When ordered MoS<sub>0.25</sub>Se<sub>1.75</sub> in P3m1 ((0001) biaxial strain, ε<sub>∥</sub> = +1%, ε<sub>⊥</sub> = 0) is calculated with PET-OMat-S+D3(BJ) (machine-learned potential), the strain energy per atom is 2.754 meV/atom and the average in-plane stress (σ<sub>xx</sub> + σ<sub>yy</sub>)/2 (tensile > 0) is 2.201 GPa.
We ran PET-OMAD-S (machine-learned potential) on GeSiO4 in Cmmm (+1.6% uniaxial strain along [100], other dimensions held) and found that its strain energy per atom is 3.695 meV/atom and its uniaxial normal stress (compression negative) is 8.343 GPa.
We ran DFT-PBEsol on a nanosheet of Mo<sub>3</sub>S<sub>4</sub>Te<sub>2</sub> (+1.6% uniaxial strain along the shortest lattice vector) and found that its strain energy per atom is 2.525 meV/atom and its 2D uniaxial stress σ (positive in tension) is 1.752 N/m.
When 1T-tin(IV) selenide ((0001) biaxial strain, ε<sub>∥</sub> = +3%, ε<sub>⊥</sub> = 0) is calculated with PBE+D3(BJ), the strain energy per atom is 17.36 meV/atom and the average in-plane stress (σ<sub>xx</sub> + σ<sub>yy</sub>)/2 (tensile > 0) is 3.415 GPa.
When alpha-quartz SiO2 in P3221 (+3% uniaxial strain along [1-100], other dimensions held) is calculated with Tersoff (force field), the strain energy per atom is 4.419 meV/atom and the uniaxial normal stress (compression negative) is 3.503 GPa.
We ran DFT-PBE on cubic spinel cadmium indate (ε<sub>biax</sub> = +0.8% in the (001) plane) and found that its strain energy per atom is 0.682 meV/atom and its average in-plane stress (σ<sub>xx</sub> + σ<sub>yy</sub>)/2 (tensile > 0) is 1.054 GPa.
When layered LiCoO2 in R-3m (-1.5% biaxial strain in the (11-20) plane) is calculated with PET-MAD-S 1.6 (machine-learned potential), the strain energy per atom is 3.636 meV/atom and the average in-plane stress (σ<sub>xx</sub> + σ<sub>yy</sub>)/2 (tensile > 0) is -5.025 GPa.
When ordered In<sub>0.5</sub>Ga<sub>0.5</sub>As in P3m1 ((11-20) biaxial strain, ε<sub>∥</sub> = +3%, ε<sub>⊥</sub> = 0) is calculated with DFT-PBE, the strain energy per atom is 17.66 meV/atom and the average in-plane stress (σ<sub>xx</sub> + σ<sub>yy</sub>)/2 (tensile > 0) is 3.450 GPa.
When fluorite-type cobalt disilicide (ε<sub>biax</sub> = -1.5% in the (001) plane) is calculated with PET-OMat-S (machine-learned potential), the strain energy per atom is 5.040 meV/atom and the average in-plane stress (σ<sub>xx</sub> + σ<sub>yy</sub>)/2 (tensile > 0) is -3.947 GPa.
We ran GFN1-xTB (tight binding) on NiCo<sub>3</sub>Si<sub>4</sub> in R3 (ε<sub>biax</sub> = +1.5% in the (0001) plane) and found that its strain energy per atom is 3.891 meV/atom and its average in-plane stress (σ<sub>xx</sub> + σ<sub>yy</sub>)/2 (tensile > 0) is 3.269 GPa.
We ran MEAM (force field) on Cu<sub>2</sub>Co<sub>3</sub> in P3m1 ((0001) biaxial strain, ε<sub>∥</sub> = +2%, ε<sub>⊥</sub> = 0) and found that its strain energy per atom is 11.65 meV/atom and its average in-plane stress (σ<sub>xx</sub> + σ<sub>yy</sub>)/2 (tensile > 0) is 7.714 GPa.
We ran DFT-PBEsol on GeSi<sub>2</sub>O<sub>6</sub> in C2 ((001) biaxial strain, ε<sub>∥</sub> = +1%, ε<sub>⊥</sub> = 0) and found that its strain energy per atom is 0.279 meV/atom and its average in-plane stress (σ<sub>xx</sub> + σ<sub>yy</sub>)/2 (tensile > 0) is 0.758 GPa.
We ran GFN1-xTB (tight binding) on willemite-II silicon nitride ((001) biaxial strain, ε<sub>∥</sub> = +2%, ε<sub>⊥</sub> = 0) and found that its strain energy per atom is 12.06 meV/atom and its average in-plane stress (σ<sub>xx</sub> + σ<sub>yy</sub>)/2 (tensile > 0) is 8.899 GPa.
We ran MACE-MPA-0+D3(BJ) (machine-learned potential) on α-LiFeO2-type lithium indium oxide (ε<sub>biax</sub> = +1.5% in the (001) plane) and found that its strain energy per atom is 3.532 meV/atom and its average in-plane stress (σ<sub>xx</sub> + σ<sub>yy</sub>)/2 (tensile > 0) is 3.334 GPa.
We ran PET-OMat-S (machine-learned potential) on ScSrB<sub>4</sub>C<sub>4</sub> in P4/m (-2% strain applied along the [110] axis) and found that its strain energy per atom is 5.899 meV/atom and its uniaxial normal stress (compression negative) is -8.881 GPa.
We ran Stillinger-Weber (force field) on Cd<sub>4</sub>SSe<sub>2</sub>Te in P3m1 (ε<sub>biax</sub> = -1% in the (0001) plane) and found that its strain energy per atom is 1.839 meV/atom and its average in-plane stress (σ<sub>xx</sub> + σ<sub>yy</sub>)/2 (tensile > 0) is -1.050 GPa.